Calculated properties

| Crystal | Symmetry | Case | Theory | Remark | Result |
|---|---|---|---|---|---|
| bond scission in SiH<sub>3</sub>N(CH<sub>3</sub>)<sub>2</sub>* to give N(CH<sub>3</sub>)<sub>2</sub>* and SiH<sub>3</sub>* on Si-terminated Mo<sub>3</sub>Si(110) with a pre-existing I adlayer of 5.9 atoms per nm² | - | surface cell area 1.35 nm² | RPBE//rev-vdW-DF2 | the layer rearranges into a higher form than its reference, and a lower one may exist; the reactant is unbound in this method, so this means little | barrier height from the adsorbed reactant to the transition state 3.58 eV |
| gas-phase dissociation ScCl3(OMe2) → ScCl3 + Me2O | - | - | CCSD(T)//ωB97X-D3(BJ) | not checked against measurements | bond dissociation energy at 0 K 1.66 eV |
| 4H-silicon carbide | #186 | cadmium substitutional on silicon, 4H polytype, charge +1, spin 3/2, on the hexagonal site of Si, about C3v symmetry, nucleus: C with 3 Si at 1.86 Å and 1 Cd at 2.18 Å, with the most spin, mean of 4 alike | PBEsol on HSE06 geometries | - | carbon-13 contact hyperfine coupling 7.51 MHz; ¹³C anisotropic hyperfine parameter b (A∥ = a + 2b) 9.34 MHz; integrated spin magnetization in the atom's Voronoi volume 0.347 electrons |
| cassiterite (tin dioxide) | - | silver substitutional on tin, charge -1, spin 1, about D2h symmetry, nucleus: Sn with 6 O at 2.02 to 2.08 Å, 3.71 Å from the atom with the most spin, mean of 4 alike | r2SCAN on HSE06 geometries | the isotropic part lacks core polarization | a<sub>iso</sub>(¹¹⁹Sn) 12.7 MHz; axial component b of the tin-119 hyperfine tensor (A∥ = A<sub>iso</sub> + 2b) -2.27 MHz |
| atomic Al adsorbed on Mo(110) precovered with 14.3 Al per nm² | - | 1.12 nm² cell | r2SCAN+rVV10//rev-vdW-DF2 | the same calculation in rev-vdW-DF2 missed its lab check on clean surfaces | formation energy against Al(s) -0.06 eV; ΔE<sub>ads</sub> relative to the clean surface (positive = weaker adsorption) 0.42 eV |
| amorphous Ga-Zn mixed oxide with a molar Ga-to-Zn ratio of 1:1 | - | hydroxyl's O at an O vacancy holding two H (charge +2) | HSE06 ΔSCF on r2SCAN geometries | a learned potential made the glass; some sites include a lasting rearrangement of the glass | intersite spread in the chemical shift of the O 1s photoelectron binding energy (1σ, 8 sites) 0.29 eV |
| amorphous In-Ga mixed oxide with a molar In-to-Ga ratio of 1:2 | - | Ga atom (neighbours O at 1.78, 1.82 and 1.88 Å; H at 1.67 Å; nearest metal Ga at 2.93 Å; 1.67 Å from the defect) at an O vacancy holding one H (charge +1; as H on metal; the missing O was bonded to 2 Ga; nearest metals Ga at 1.8 Å, Ga at 2.0 Å, Ga at 2.7 Å, In at 3.3 Å and In at 3.6 Å) | LAK ΔSCF on r2SCAN geometries | not checked against measurements; a learned potential made the glass; without the cell's charged background, about 0.2 eV higher per unit of positive charge | Ga 2p core-level binding energy shift relative to the Ga average in the defect-free film 0.44 eV |
| bare TiN(100) surface | - | ordered monolayer of the sulfonic acid C10H5F17O3S (R-SO3H → RSO3* + ½ H2, R = 1H,1H,2H,2H-perfluorodecyl), coverage 3.74 molecules nm⁻², 2 per surface cell | optB88-vdW on rev-vdW-DF2 geometries | not checked against measurements | reaction energy per molecule relative to the uncoated surface and gas-phase molecules (negative = favorable) -4.07 eV |
| MgO | Fm-3m | Ti on Mg's site next to interstitial H, charge -1, spin 1, about C3v symmetry, nucleus: Ti with 1 H at 1.69 Å and 6 O at 2.23 to 2.25 Å, part of the defect and with the most spin | r2SCAN on HSE06 geometries | not checked against measurements | nuclear quadrupole coupling constant C<sub>Q</sub> of ⁴⁷Ti -9.88 MHz |
| non-crystalline LaAlO<sub>3</sub> | - | reaction Al-O + H2S → Al-SH + H-O of one molecule with one Al-O bond, at one 1.8 Å bond picked for a low transition state and for a low product, with the attacked Al bonded to 4 O, and the leaving O to 1 Al and 2 La at angles of 105° and 107° to the bond | r2SCAN+rVV10 | a learned potential made the glass | calculated zone-center band gap of the bare supercell before adding the molecule 4.14 eV |
| non-crystalline In–Ga–Zn oxide with [In]:[Ga]:[Zn] = 2:3:1 | - | O atom (bonded to 2 In, 1 Ga and 1 Zn at 1.89 to 2.32 Å), pristine structure from quench run 7 | LAK on r2SCAN geometries | such values missed their lab check; a learned potential made the glass | NQCC C_Q for ¹⁷O 3.19 MHz |
| Ru<sub>2</sub>Al<sub>3</sub> | #139 | unsupported Ø 0.47 nm nanowire with [100] axial orientation, made, 4 atoms per unit cell, composition Al<sub>2</sub>Ru<sub>2</sub>, T = 300 K, transport along the wire axis | r2SCAN | not checked against measurements; magnetic here, unlike the bulk, perhaps spuriously; functionals differ widely on its moments; another spin state competes | ballistic conductance at E − E<sub>F</sub> = -0.2 eV 2.50 G₀; ballistic conductance at E − E<sub>F</sub> = -0.1 eV 2.53 G₀; ballistic conductance at E − E<sub>F</sub> = +0.1 eV 3.59 G₀; ballistic conductance at E − E<sub>F</sub> = +0.2 eV 4.27 G₀ |
| diamond cubic silicon | - | substitutional gold dopant paired with a substitutional germanium dopant, charge +1, spin 1, about Cs symmetry, nucleus: Si with 4 Si at 2.35 to 2.36 Å, 5.94 Å from the atom with the most spin, mean of 4 alike | HSE06 | the ground state is unsure | integrated spin magnetization in the atom's Voronoi volume 0.033 electrons; N<sub>s</sub>↑ − N<sub>s</sub>↓ in the atom's PAW sphere 0.002 electrons; p-orbital spin population in the atom's PAW sphere 0.013 electrons; integrated d spin density inside the atomic PAW sphere 0.001 electrons |
| reaction Fe(CO)(NO)<sub>2</sub>(g) + e⁻ → Fe(NO)<sub>2</sub>⁻(g) + CO(g) | - | - | B2GP-PLYP-D3(BJ)//ωB97X-D3(BJ) | not checked against measurements | E<sub>th</sub> (thermochemical, 0 K) -0.97 eV |
| monoclinic ZrO<sub>2</sub>(001) hydroxylated to 7.5 bridged OH groups/nm² | - | surface O atom (bonded to 2 Zr, and to Zr of the adsorbate; 0.7 Å below the adsorbate-free surface's top heavy atom; one of 2 alike) beside the adsorbed product of the step O-H* + Zr(NMe2)4 → O-Zr(NMe2)3* + HNMe2, adsorption density 0.93 nm⁻² | HSE06 ΔSCF on r2SCAN+rVV10 geometries | its lab check passed, but had no case like this; the product may have lower forms | E<sub>B</sub>(O 1s) (adsorbate-free surface E<sub>vac</sub> = 0, calibrated to one experimental line) 534.62 eV; O 1s chemical shift referenced to the substrate's own O 1s line -0.43 eV |
| MgZnO2 (Pmc21) with In on 6.25% of the Mg sites (1.3×10²¹ cm⁻³) | - | ordered alloy, periodic array of neutral dopants, at the undoped r2SCAN lattice, no spin-orbit coupling | LAK on r2SCAN geometries | the same calculation in HSE06 missed its lab check | Moss–Burstein shift from rigid-band filling of the pure host to the same electron concentration 1.094 eV; electron effective mass from the plasma frequency (undoped host, rigid bands, same n) 0.505 m_e; unscreened ħω_p (undoped host, rigid bands, same electron concentration) 1.90 eV |